Computed values

[rev-vdW-DF2//r2SCAN+rVV10] hydroxylated (101) surface of α-cristobalite SiO₂, 4.9 OH nm⁻², all single silanols, reaction O-Sn(NMe2)3* → O-Sn(NMe2)(NMeCH2)* + HNMe2 (hydrogen transfer between ligands; following O-H* + Sn(NMe2)4 → O-Sn(NMe2)3* + HNMe2; the grafted Sn is bonded to one O of the surface), 1.63 nm² cell (remark: not checked against measurements; a lower path may exist): energy barrier = 1.89 eV
[r2SCAN on r2SCAN+rVV10 geometries] phosphosilicate glass with one P to eight Si (modelled as Si32P4O74), reaction Si-O + H2 → Si-H + H-O of one molecule with one Si-O bond, at one 1.62 Å bond picked as typical, with the attacked Si bonded to 4 O, and the leaving O to 2 Si at an angle of 137° to the bond (remark: barely checked against measurements; the glass is a bond-switching model; probably about 0.2 eV too low, to judge by coupled cluster on molecules): barrier height ΔE‡ relative to the infinitely separated molecule and glass = 2.78 eV, barrier to reaction from the molecule's energetically most favourable state beside the bond = 2.64 eV
[r2SCAN] Ca-doped polar orthorhombic Hf₀.₅Zr₀.₅O₂ (Pca2₁) with Ca on 3.12% of cation sites and charge-compensating vacancies on 1.56% of O sites, (001) film at +1% biaxial strain, one quasi-random Zr16Hf15CaO63 cell (remark: not checked against measurements): ε_r^S (static, mean) = 24.9, ε_⊥ (static, normal to the film plane, fixed strain) = 26.4, ⟨ε_∞⟩ = 4.80, ε_11^S (static, a = long axis) = 21.2, clamped static relative permittivity along b = 27.1, polar-axis (c) static dielectric constant, strain-clamped = 26.4
[r2SCAN+rVV10] polar orthorhombic (Pca21) Hf0.5Zr0.5O2 with Sc on 12.5% of the cation sites and Ta on 12.5% of the cation sites, stress-free, one quasi-random Hf12Zr12Sc4Ta4O64 cell: ε_r^S (static, mean) = 23.6, ε_11^S (static, a = long axis) = 20.8, clamped static relative permittivity along b = 25.6, polar-axis (c) static dielectric constant, strain-clamped = 24.5
[transition-state theory on r2SCAN+rVV10] 4H-SiC(0001), with one H on each top Si atom, (dimethylamino)trimethylsilane adsorbed, 0.98 nm² cell, gas at 10 Pa (remark: not checked against measurements; on the hexagonally stacked one of this polytype's two terraces): log10 θ_mol,eq (fractional, non-reactive) at 250 °C = -9.3
[LAK + Boltzmann transport] atomically smooth, adsorbate-free Ru-terminated RuSi(100) with the CsCl structure, primitive surface cell (remark: the same calculation in r2SCAN missed its lab check on pure metals): 1 − p, with p the Fuchs specularity parameter (0 for specular reflection) = 0.180, surface-scattering contribution to the resistivity–thickness product per surface, thick-film limit = 5.83 μΩ cm nm, diffuse scattering fraction 1 - p before relaxation (0 for specular scattering) = 0.089, resistivity size-effect coefficient per surface, Δρ × t, thick-film limit, diffuse limit (p = 0) = 32.43 μΩ cm nm
[RPBE] rhodium, migration of the N interstitial, path: the lowest for long-range travel (remark: the same calculation in PBEsol missed its lab check): lowest principal value of the elastic dipole difference, saddle point minus orientation-averaged ground state (positive = expansive) = -3.1 eV, intermediate principal component of the activation elastic dipole, saddle point minus orientation-averaged ground state (positive if it expands the crystal) = 8.3 eV, largest principal value of the saddle-point elastic dipole tensor relative to the orientationally averaged ground-state dipole tensor (positive for lattice expansion) = 8.3 eV
[r2SCAN+rVV10] ferroelectric o-phase (Pca21) Hf₀.₅Zr₀.₅O₂ (111) layer between two grounded Ru (0001) contacts, 6 cation planes thick, ordered alloy, hcp Ru strained to fit the film, abrupt single-domain model, polarization counted from cubic fluorite, polarized from bottom to top, with one O vacancy in the outermost layer at the bottom interface, one per 45 Å², neutral cell, planes counted from the interface that the polarization points away from (remark: not checked against measurements): DOS at the Fermi level in cation layer 1 = 0.12 per eV per cation, DOS at the Fermi level in cation layer 2 = 0.0066 per eV per cation, DOS at the Fermi level in cation layer 3 = 0.00031 per eV per cation, DOS at the Fermi level in cation layer 4 = 0.00039 per eV per cation, DOS at the Fermi level in cation layer 5 = 0.0068 per eV per cation, DOS at the Fermi level in cation layer 6 = 0.14 per eV per cation